crystal & space group & functional & result \\
\hline
yttrium orthoaluminate & #62 & the study of doping limits (r2SCAN, against HSE06's band edges) & n-type doping limit below the conduction band minimum 1.70 eV; p-type doping limit relative to the valence band maximum 0.87 eV \\
Y$_5$AsTe$_4$ & #139 & r2SCAN+rVV10 & E$_f$ -1.63 eV atom⁻¹ \\